formula	symmetry	system	functional	remark	electron effective mass m* [m_0]
Mg3BN3	P4/mmm	initial structure: P4/mmm	TASK	-	0.36
Ga2AlPAs2	I-4m2	-	PBEsol	-	0.08
K2PdO2	Cmc21	-	r²SCAN	doubtful	2.18
MgSiO3	C2/m	-	optB88-vdW	-	0.43
Sc2TaAsO8	Cmmm	-	HSE06	-	0.73
Tl2WO4	I-42m	-	rMGGAC	-	0.61
Pb2CdI6	P-31m	-	SCAN+rVV10	doubtful	0.60
Ba3Lu2S6	I4/mmm	-	r2SCAN+D3(BJ)-ATM	-	0.91